Computed values

With r2SCAN+rVV10, we obtain for SbBN$_{2}$ [No. 187] (on the lattice of AlBN2) a computed band-gap energy of 0.00 eV.